Q: What does rev-vdW-DF2 give for one Co atom on a substrate-free 1H-NbS2 single layer with an isolated S vacancy in the upper atomic plane of S (landing site for approach from below) (remark: the same calculation in r2SCAN+rVV10 missed its lab check)?
A: The height above the sheet's mid-plane is -1.76 Å.

Task: estimate the r²SCAN+rVV10 result for single Mn atom on free-standing ML 1H-WSe2 with an in-plane Se divacancy, both vacancies in the top face at adjacent sites (landing site for approach from below) (remark: this method missed its lab check).
Answer: height above the sheet's mid-plane -3.41 Å

Q: What does r²SCAN+rVV10 give for one Pd atom on a substrate-free 1H-WSe2 single layer with an isolated Se vacancy in the upper atomic plane of Se (landing site for approach from below) (remark: this method missed its lab check)?
A: The height above the sheet's mid-plane is -2.96 Å.

Q: What does r²SCAN+rVV10 give for one Zr atom on free-standing monolayer h-BN with a 21.8° tilt boundary of pentagons and heptagons, with B-B bonds (where it lands from below) (remark: this method missed its lab check)?
A: The height above the sheet's mid-plane is -1.80 Å.

Q: What does r²SCAN+rVV10 give for one N atom on free-standing monolayer h-BN with a single N vacancy (the relaxed defect's two sides differ, and one is called the upper, where it lands from above)?
A: The height above the sheet's mid-plane is 0.00 Å, the Bader charge of N is -2.26 e, the magnetic moment in the PAW sphere of N is 0.00 μB, the shortest distance from the guest N to the sheet's B is 1.44 Å, the largest displacement of an atom of the sheet is 0.34 Å and the net spin moment is 0.00 μB.

Task: estimate the r²SCAN+rVV10 result for one Ni atom on free-standing monolayer 1H-WSe2 with one Se vacancy in the upper face (where it lands from below) (remark: this method missed its lab check).
Answer: height above the sheet's mid-plane -2.56 Å

Task: estimate the r²SCAN+rVV10 result for one Cr atom on free-standing monolayer GaS with one S vacancy in the upper face (at its deepest site).
Answer: height above the sheet's mid-plane 0.05 Å, Bader charge of Cr 0.45 e, Hirshfeld moment of Cr 2.11 μB, net spin moment 2 μB, shortest Cr-Ga distance 2.37 Å and shortest Cr-S distance 2.51 Å

Task: estimate the r²SCAN+rVV10 result for one Ni atom on free-standing monolayer h-BN with a Stone-Wales defect (where it lands from above) (remark: this method missed its lab check; the atom heals the defect).
Answer: height above the sheet's mid-plane 1.57 Å

Q: What does rev-vdW-DF2 give for one Rh atom on free-standing monolayer 1H-NbS2 with one S vacancy in the upper face (at its deepest site)?
A: The height above the sheet's mid-plane is 1.05 Å, the Bader charge of Rh is -0.20 e, the Hirshfeld moment of Rh is 0.00 μB, the net spin moment is 0 μB, the shortest Rh-S distance is 2.33 Å and the shortest Rh-Nb distance is 2.49 Å.

Task: estimate the r²SCAN+rVV10 result for one Cr atom on free-standing monolayer 1H-MoS2 with a vacancy of one Mo and three of its S neighbours (cut from the upper face) (where it lands from below) (remark: this method missed its lab check).
Answer: height above the sheet's mid-plane -0.37 Å

Task: estimate the r²SCAN+rVV10 result for Ta adatom on free-standing single-layer 1T-PtSe2 with a V_Pt monovacancy (at the site where it settles coming from above) (remark: this method missed its lab check; the atom pulls one of the sheet's from its place).
Answer: height above the sheet's mid-plane 0.21 Å

Task: estimate the r²SCAN+rVV10 result for one Bi atom on a substrate-free 1H-WSe2 single layer with an isolated Se vacancy in the upper atomic plane of Se (at the site where it settles coming from above) (remark: this method missed its lab check).
Answer: height above the sheet's mid-plane 2.14 Å

Task: estimate the r²SCAN+rVV10 result for one Li atom on free-standing monolayer 1H-WSe2 with O in place of one Se of the upper face (where it lands from above) (remark: this method missed its lab check).
Answer: height above the sheet's mid-plane 2.68 Å

Task: estimate the r²SCAN+rVV10 result for one Na atom on free-standing monolayer 1H-MoTe2 with O in place of one Te of the upper face (at the transition state for passing through) (remark: a lower path may be missing).
Answer: height above the sheet's mid-plane -1.28 Å, Bader charge of Na 0.77 e, Hirshfeld moment of Na 0.01 μB, net spin moment 1 μB, shortest Na-Te distance 2.57 Å and shortest Na-Mo distance 2.80 Å

Task: estimate the r²SCAN+rVV10 result for a lone In atom on unsupported monolayer 1H-MoS2 with one S vacancy on the upper face, under 4% in-plane biaxial tension (landing site for approach from below) (remark: this method missed its lab check).
Answer: height above the sheet's mid-plane -3.60 Å

Task: estimate the r²SCAN+rVV10 result for one Mg atom on free-standing monolayer 1H-MoSe2 with one Se vacancy in the upper face (where it lands from above) (remark: this method missed its lab check).
Answer: height above the sheet's mid-plane 2.03 Å

Task: estimate the r²SCAN+rVV10 result for Ne/h-BN (one atom on a free-standing monolayer with a single N vacancy) (transition state for passage through the defect, whose two faces differ after relaxation, one taken as the upper).
Answer: height above the sheet's mid-plane -0.19 Å, lateral distance from the defect's centre 0.74 Å, Bader charge of Ne -0.08 e, shortest distance from the guest Ne to the sheet's B 1.74 Å, widening of the opening (mean in-plane move of the nearest atoms away from the guest) 0.27 Å and largest displacement of an atom of the sheet 1.34 Å

Task: estimate the r²SCAN+rVV10 result for one Co atom on free-standing monolayer 1H-MoSe2 with O in place of one Se of the upper face (where it lands from below) (remark: this method missed its lab check).
Answer: height above the sheet's mid-plane -2.59 Å

Task: estimate the rev-vdW-DF2 result for one Na atom on a substrate-free 1H-NbS2 single layer with an isolated S vacancy in the upper atomic plane of S (landing site for approach from below) (remark: the same calculation in r2SCAN+rVV10 missed its lab check).
Answer: height above the sheet's mid-plane -3.38 Å

Task: estimate the r²SCAN+rVV10 result for one Al atom on a substrate-free 1H-MoTe2 single layer with an isolated Te vacancy in the upper atomic plane of Te (at the site where it settles coming from above) (remark: this method missed its lab check).
Answer: height above the sheet's mid-plane 1.16 Å

Task: estimate the r²SCAN+rVV10 result for one Re atom on a substrate-free 1H-MoS2 single layer with an isolated S vacancy in the upper atomic plane of S (at the site where it settles coming from above) (remark: this method missed its lab check).
Answer: height above the sheet's mid-plane 1.87 Å

Task: estimate the rev-vdW-DF2 result for single Pt atom on free-standing monolayer 1H-TaS2 with one S of the top layer substituted by O (in its most strongly bound position).
Answer: height above the sheet's mid-plane -1.61 Å, Bader charge of Pt -0.26 e, Hirshfeld moment of Pt 0.00 μB, net spin moment 0 μB, shortest Pt-S distance 2.26 Å and shortest Pt-Ta distance 2.48 Å

Q: What does r²SCAN+rVV10 give for h-BN monolayer, free-standing, with a 21.8° tilt grain boundary of 5- and 7-membered rings with like-atom N-N bonds, and one Sb atom (landing site for approach from below) (remark: this method missed its lab check)?
A: The height above the sheet's mid-plane is -2.17 Å.

Q: What does r²SCAN+rVV10 give for one Fe atom on free-standing monolayer 1T-ZrS2 with one S vacancy in the upper face (where it lands from below) (remark: this method missed its lab check)?
A: The height above the sheet's mid-plane is -1.57 Å.

Q: What does r²SCAN+rVV10 give for single Cr atom on suspended single-layer GaSe with one V_Se in the top face (at the site where it settles coming from above) (remark: this method missed its lab check)?
A: The height above the sheet's mid-plane is 2.65 Å.

Q: What does r²SCAN+rVV10 give for single W atom on freestanding 1T-PtS2 monolayer with one S vacancy in the top S layer (at the site where it settles coming from above) (remark: this method missed its lab check)?
A: The height above the sheet's mid-plane is 1.28 Å.

Q: What does r²SCAN+rVV10 give for h-BN monolayer, free-standing, with a 21.8° tilt grain boundary of 5- and 7-membered rings with like-atom N-N bonds, and one K atom (in its most strongly bound position)?
A: The height above the sheet's mid-plane is -2.59 Å, the Bader charge of K is 0.89 e, the Hirshfeld moment of K is 0.00 μB, the net spin moment is 1 μB and the shortest K-N distance is 2.58 Å.

Q: What does r²SCAN+rVV10 give for Fe adatom on free-standing single-layer 1T-PtSe2 with a V_Pt monovacancy (at the site where it settles coming from above) (remark: this method missed its lab check; the atom pulls one of the sheet's from its place)?
A: The height above the sheet's mid-plane is 0.13 Å.

Q: What does r²SCAN+rVV10 give for one Cu atom on substrate-free monolayer 1H-WSe2 with one vacant W site (transition state for permeation through the layer)?
A: The height above the sheet's mid-plane is 0.05 Å, the Bader charge of Cu is 0.55 e, the Hirshfeld moment of Cu is 0.37 μB, the net spin moment is 3 μB, the shortest Cu-Se distance is 2.42 Å and the shortest Cu-W distance is 3.12 Å.

Q: What does rev-vdW-DF2 give for one Au atom on free-standing monolayer 1H-TaS2 with O in place of one S of the upper face (where it lands from above) (remark: the same calculation in r2SCAN+rVV10 missed its lab check)?
A: The height above the sheet's mid-plane is 2.99 Å.

Task: estimate the r²SCAN+rVV10 result for one Bi atom on free-standing monolayer 1H-WS2 with one S vacancy in the upper face (where it lands from above) (remark: this method missed its lab check).
Answer: height above the sheet's mid-plane 2.20 Å

Q: What does r²SCAN+rVV10 give for single Hf atom on suspended single-layer GaS with one V_S in the top face (in its most strongly bound position)?
A: The height above the sheet's mid-plane is -1.46 Å, the Bader charge of Hf is 1.85 e, the Hirshfeld moment of Hf is 0.00 μB, the net spin moment is 0 μB, the shortest Hf-S distance is 2.40 Å and the shortest Hf-Ga distance is 2.58 Å.